DFT results

Formula  Space group  Case  Functional  Result  observed
Al2TiO5  C2/c  no spin  r2SCAN  density 4.02 g/cm³; cohesive energy 6.52 eV/atom  Al2TiO5 (phase not stated): density 3.67 g/cm³ (298 K, orthorhombic)
Cu2Ni3W  Amm2, #38  -  r2SCAN  density 11.61 g/cm³; energy above competing phases 125 meV/atom; cohesive energy 4.87 eV/atom; states at Fermi level 0.68 per eV per atom  -